Simulation summary

Q: What does BEEF-vdW give for MnFeTe2 in P-4m2?
A: The formation energy is -0.07 eV atom⁻¹.

Task: estimate the rVV10 result for Sn$_{2}$Zn$_{3}$SeTe$_{4}$ in R$\bar{3}$m.
Answer: formation energy -0.25 eV atom⁻¹